{"compound": "amorphous MoO₃ with 4.1 OH/nm² (model of the native oxide on Mo)", "system": "reaction O-[C6H11]* + HfCl4 → O-HfCl3* + [C6H11]Cl at a full inhibitor layer of 3-hexyne (bound by hexyne + H* → C6H11*; 2.7 per nm²), 1.46 nm² cell, gas at 10 Pa", "method": "transition-state theory on rev-vdW-DF2//r2SCAN+rVV10", "remark": "not checked against measurements; from a constrained structure, not a true saddle; its electronic state is in doubt; one patch of a glass that a learned potential made; other bonds change too; with estimated vibrations", "activation energy for reaction out of the adsorbed state from the Arrhenius equation at 250 °C [eV]": 0.85, "log k (base 10, k in s⁻¹) for the surface reaction from the adsorbed state at 250 °C": 5.4, "log10 of the rate constant of the reverse reaction in s⁻¹ at 250 °C": 9.1, "log10 of the reaction probability per surface collision at 250 °C": -4.8}
{"compound": "clean (110) surface of molybdenum", "system": "reaction [C6H5N]H* + MoO2Cl2 → [C6H5N]MoO2Cl* + HCl at a full inhibitor layer of aniline (bound by aniline → C6H6N* + ½ H2; 2.6 per nm²), 1.54 nm² cell, gas at 10 Pa", "method": "transition-state theory on r2SCAN+rVV10", "remark": "not checked against measurements; the adsorbed precursor is ionized, so this holds only at about one per cell; with estimated vibrations", "activation energy for reaction out of the adsorbed state from the Arrhenius equation at 400 °C [eV]": 1.57, "log10 of the frequency factor for reaction of the adsorbed molecule in s⁻¹ at 400 °C": 11.5, "log k (base 10, k in s⁻¹) for the surface reaction from the adsorbed state at 400 °C": -0.3}
{"compound": "hydroxylated monoclinic ZrO2(-111), with 4.5 bridging OH per nm²", "system": "reaction O-H* + MoO2Cl2 → O-MoO2Cl* + HCl at a full inhibitor layer of acetylacetone (enol) (bound by Hacac + OH* → C5H7O2* + H2O; 3.0 per nm²), 1.33 nm² cell, gas at 10 Pa", "method": "transition-state theory on rev-vdW-DF2//r2SCAN+rVV10", "remark": "not checked against measurements; with estimated vibrations", "activation energy for reaction out of the adsorbed state from the Arrhenius equation at 400 °C [eV]": 1.08, "log k (base 10, k in s⁻¹) for the surface reaction from the adsorbed state at 400 °C": 5.1, "log10 of the rate constant of the reverse reaction in s⁻¹ at 400 °C": 5.5, "E_a for desorption of the gaseous product (Arrhenius, 400 °C) [eV]": 0.39, "lg(k_des/s⁻¹) for gaseous product desorption, T = 400 °C": 12.3, "log10 of the reaction probability per surface collision at 400 °C": -10.1}
{"compound": "Cu2O(100) with 5.6 bridging OH per nm² (a model of copper's native oxide), carrying the product of O-H* + Ru(PhEt)(Et-chd) → O-Ru(PhEt)(Et-chd·H)*", "system": "reaction Ru(PhEt)(Et-chd·H)* + H2 → Ru(Et-chd·H)(H2)* + PhEt, 1.43 nm² cell, gas at 10 Pa", "method": "transition-state theory on optB88-vdW//r2SCAN+rVV10", "remark": "not checked against measurements; a lower path may exist; from a constrained structure, not a true saddle; with estimated vibrations", "activation energy for reaction out of the adsorbed state from the Arrhenius equation at 250 °C [eV]": 0.86, "log k (base 10, k in s⁻¹) for the surface reaction from the adsorbed state at 250 °C": 3.1, "log10 of the reaction probability per surface collision at 250 °C": -8.9}
{"compound": "clean (0001) surface of ruthenium", "system": "reaction BuCN → C5H8N* + H* (by C-H scission; BuCN = pentanenitrile), 1.01 nm² cell, gas at 10 Pa", "method": "transition-state theory on rev-vdW-DF2//r2SCAN+rVV10", "remark": "this method missed its lab check on sticking probabilities", "activation energy for reaction out of the adsorbed state from the Arrhenius equation at 250 °C [eV]": 0.62, "log k (base 10, k in s⁻¹) for the surface reaction from the adsorbed state at 250 °C": 6.8, "log10 of the rate constant of the reverse reaction in s⁻¹ at 250 °C": 8.1, "log10 of the reaction probability per surface collision at 250 °C": 0.0}
{"compound": "amorphous HfO₂ surface with an OH density of 6.7 nm⁻²", "system": "reaction O-H* + Hf(MeCp)2Me(OMe) → O-Hf(MeCp)2(OMe)* + CH4 (Hf(MeCp)2Me(OMe) = methoxo(methyl)bis(methylcyclopentadienyl)hafnium) at a full inhibitor layer of butylphosphonic acid (bound by BuPO3H2 + OH* → PC4H10O3* + H2O; 3.3 per nm²), less one molecule per cell,, 1.19 nm² cell, gas at 10 Pa", "method": "transition-state theory on HSE06-D3(BJ)//r2SCAN+rVV10", "remark": "not checked against measurements; an unconfirmed saddle; one patch of a glass that a learned potential made; with estimated vibrations", "activation energy for reaction out of the adsorbed state from the Arrhenius equation at 250 °C [eV]": 0.95, "log k (base 10, k in s⁻¹) for the surface reaction from the adsorbed state at 250 °C": 2.3, "log10 of the reaction probability per surface collision at 250 °C": -4.2}
{"compound": "bare Cu(111)", "system": "reaction [C4H9S]* + Ru(tmm)(CO)3 → [C4H9S]Ru(tmm)(CO)2* + CO (Ru(tmm)(CO)3 = tricarbonyl(trimethylenemethane)ruthenium) at a full inhibitor layer of butanethiol (bound by BuSH → C4H9S* + ½ H2; 6.1 per nm²), less one molecule per cell,, 1.48 nm² cell, gas at 10 Pa", "method": "transition-state theory on rev-vdW-DF2//r2SCAN+rVV10", "remark": "not checked against measurements; a higher saddle may lie on the way; from a constrained structure, not a true saddle; with estimated vibrations", "activation energy for reaction out of the adsorbed state from the Arrhenius equation at 250 °C [eV]": 3.06, "log k (base 10, k in s⁻¹) for the surface reaction from the adsorbed state at 250 °C": -16.5, "log10 of the rate constant of the reverse reaction in s⁻¹ at 250 °C": 3.2, "log10 of the reaction probability per surface collision at 250 °C": -30.5}
{"compound": "clean Si₀.₅Ge₀.₅(100)-p(2×2) with buckled dimers", "system": "reaction SiH2Cl2 → SiH2Cl* + Cl*, 1.22 nm² cell, gas at 10 Pa", "method": "transition-state theory on HSE06-D3(BJ)//r2SCAN+rVV10", "remark": "r2SCAN+rVV10 missed its lab check on sticking probabilities; a lower path may exist; a lower, reacted state exists; one random arrangement of the alloy", "activation energy for reaction out of the adsorbed state from the Arrhenius equation at 250 °C [eV]": 0.14, "log k (base 10, k in s⁻¹) for the surface reaction from the adsorbed state at 250 °C": 10.2, "log10 of the rate constant of the reverse reaction in s⁻¹ at 250 °C": -2.7, "log10(forward TOF / s⁻¹) at 250 °C, without the back reaction": 3.8}
{"compound": "bare W(110)", "system": "reaction Ru(EtCp)2 → C14H17Ru* + H* (by C-H scission; Ru(EtCp)2 = bis(ethylcyclopentadienyl)ruthenium) at a full inhibitor layer of trimethoxy(propyl)silane (bound by Si(nPr)(OMe)3 → SiC5H13O2* + CH2O* + ½ H2; 2.0 per nm²), less one molecule per cell,, 1.48 nm² cell, gas at 10 Pa", "method": "transition-state theory on r2SCAN+rVV10", "remark": "not checked against measurements; the reference layer relaxed to a lower form; with estimated vibrations", "activation energy for reaction out of the adsorbed state from the Arrhenius equation at 250 °C [eV]": 0.33, "log10 of the frequency factor for reaction of the adsorbed molecule in s⁻¹ at 250 °C": 13.1, "log k (base 10, k in s⁻¹) for the surface reaction from the adsorbed state at 250 °C": 10.0, "log10 of the rate constant of the reverse reaction in s⁻¹ at 250 °C": 2.6, "log10 of the reaction probability per surface collision at 250 °C": 0.0}
{"compound": "amorphous SiO2 with 4.1 OH per nm²", "system": "reaction [C2H2N3]* + Ru(tmm)(CO)3 → [C2H2N3]Ru(tmm)(CO)2* + CO (Ru(tmm)(CO)3 = tricarbonyl(trimethylenemethane)ruthenium) at a full inhibitor layer of 1,2,4-triazole (bound by triazole + OH* → C2H2N3* + H2O; 3.4 per nm²), less one molecule per cell,, 1.45 nm² cell, gas at 10 Pa", "method": "transition-state theory on optB88-vdW//r2SCAN+rVV10", "remark": "not checked against measurements; from a constrained structure, not a true saddle; one patch of a glass that a learned potential made; the slab has a lower form; with estimated vibrations", "activation energy for reaction out of the adsorbed state from the Arrhenius equation at 250 °C [eV]": 1.91, "log k (base 10, k in s⁻¹) for the surface reaction from the adsorbed state at 250 °C": -5.6, "log10 of the rate constant of the reverse reaction in s⁻¹ at 250 °C": 4.1, "log10 of the reaction probability per surface collision at 250 °C": -16.1}
{"compound": "non-crystalline Si₃N₄ with 4.3 surface NH₂ and 4.3 surface NH per square nanometer", "system": "reaction N-H* + RuCp2 → N-Ru(C5H5)* + CpH (RuCp2 = bis(cyclopentadienyl)ruthenium) at a full inhibitor layer of acetic acid (bound by AcOH + NH2* → C2H3O2* + NH3; 4.3 per nm²), 1.16 nm² cell, gas at 10 Pa", "method": "transition-state theory on ωB97M-V//r2SCAN+rVV10", "remark": "not checked against measurements; its edge-sharing tetrahedra may be unusually reactive; one patch of a glass that a learned potential made; the slab has a lower form; with estimated vibrations", "activation energy for reaction out of the adsorbed state from the Arrhenius equation at 250 °C [eV]": 3.49, "log k (base 10, k in s⁻¹) for the surface reaction from the adsorbed state at 250 °C": -21.9, "log10 of the rate constant of the reverse reaction in s⁻¹ at 250 °C": 4.0, "E_a for desorption of the gaseous product (Arrhenius, 250 °C) [eV]": 1.22, "lg(k_des/s⁻¹) for gaseous product desorption, T = 250 °C": 6.6, "log10 of the reaction probability per surface collision at 250 °C": -30.9}
{"compound": "native oxide of tungsten, modeled as amorphous WO₃ with 4.1 OH per nm²", "system": "reaction O-H* + HfCl4 → O-HfCl3* + HCl at a full inhibitor layer of bis(dimethylamino)dimethylsilane (bound by SiMe2(NMe2)2 + 2 H* → SiC4H13N* + C2H7N; 2.0 per nm²), less one molecule per cell,, 1.46 nm² cell, gas at 10 Pa", "method": "transition-state theory on rev-vdW-DF2//r2SCAN+rVV10", "remark": "not checked against measurements; an unconfirmed saddle; one patch of a glass that a learned potential made; with estimated vibrations", "activation energy for reaction out of the adsorbed state from the Arrhenius equation at 250 °C [eV]": 0.56, "log k (base 10, k in s⁻¹) for the surface reaction from the adsorbed state at 250 °C": 7.7, "log10 of the rate constant of the reverse reaction in s⁻¹ at 250 °C": 6.2, "log10 of the reaction probability per surface collision at 250 °C": 0.0}
{"compound": "4H-SiC(0001), with one OH on each top Si atom", "system": "reaction O-H* + Ru(EtCp)2 → O-Ru(EtCp)* + EtCpH (Ru(EtCp)2 = bis(ethylcyclopentadienyl)ruthenium), 0.98 nm² cell, gas at 10 Pa", "method": "transition-state theory on rev-vdW-DF2//r2SCAN+rVV10", "remark": "this method missed its lab check on sticking probabilities; a higher saddle may lie on the way; crowded by its periodic images; on the hexagonally stacked one of this polytype's two terraces; the saddle covers only part of the step", "activation energy for reaction out of the adsorbed state from the Arrhenius equation at 250 °C [eV]": 2.77, "log k (base 10, k in s⁻¹) for the surface reaction from the adsorbed state at 250 °C": -15.2, "log10 of the rate constant of the reverse reaction in s⁻¹ at 250 °C": 10.9, "log10 of the reaction probability per surface collision at 250 °C": -27.0}
{"compound": "amorphous TiO₂ surface with an OH density of 4.1 nm⁻²", "system": "reaction [C6H6N]* + MoCl5 → Cl* + [C6H6N]MoCl4 at a full inhibitor layer of aniline (bound by aniline + OH* → C6H6N* + H2O; 2.7 per nm²), 1.46 nm² cell, gas at 10 Pa", "method": "transition-state theory on rev-vdW-DF2//r2SCAN+rVV10", "remark": "not checked against measurements; from a constrained structure, not a true saddle; its electronic state is in doubt; one patch of a glass that a learned potential made; the products lie above the transition state; with estimated vibrations", "activation energy for reaction out of the adsorbed state from the Arrhenius equation at 400 °C [eV]": 0.06, "log k (base 10, k in s⁻¹) for the surface reaction from the adsorbed state at 400 °C": 12.7}
{"compound": "bare TiN(100)", "system": "reaction RuO4 → RuO3* + O* at a full inhibitor layer of acetylacetone (enol) (bound by Hacac → C5H7O2* + ½ H2; 3.4 per nm²), 1.78 nm² cell, gas at 10 Pa", "method": "transition-state theory on r2SCAN+rVV10", "remark": "not checked against measurements; each molecule is taken to wait as the bound ion; from a constrained structure, not a true saddle; its electronic state is in doubt; the adsorbed precursor is ionized, so this holds only at about one per cell; the rate leaves out the wait in a deeper state, so may be far too fast; the top may be a constrained point on the way into the layer; with estimated vibrations", "activation energy for reaction out of the adsorbed state from the Arrhenius equation at 250 °C [eV]": 0.81, "log10 of the frequency factor for reaction of the adsorbed molecule in s⁻¹ at 250 °C": 12.1, "log k (base 10, k in s⁻¹) for the surface reaction from the adsorbed state at 250 °C": 4.3}
{"compound": "amorphous Al₂O₃ surface with an OH density of 7.2 nm⁻²", "system": "reaction Mo(MeCp)(CO)2(NO) → Mo(MeCp)(CO)(NO)* + CO (Mo(MeCp)(CO)2(NO) = dicarbonyl(methylcyclopentadienyl)(nitrosyl)molybdenum) at a full inhibitor layer of (dimethylamino)trimethylsilane (bound by SiMe3(NMe2) + H* → SiC3H9* + C2H7N; 2.7 per nm²), less one molecule per cell,, 1.11 nm² cell, gas at 10 Pa", "method": "transition-state theory on ωB97M-V//r2SCAN+rVV10", "remark": "not checked against measurements; from a constrained structure, not a true saddle; one patch of a glass that a learned potential made; the slab has a lower form; the true top may be higher; with estimated vibrations", "activation energy for reaction out of the adsorbed state from the Arrhenius equation at 250 °C [eV]": 0.78, "log k (base 10, k in s⁻¹) for the surface reaction from the adsorbed state at 250 °C": 5.6, "log10 of the rate constant of the reverse reaction in s⁻¹ at 250 °C": 2.9, "log10 of the reaction probability per surface collision at 250 °C": -4.2}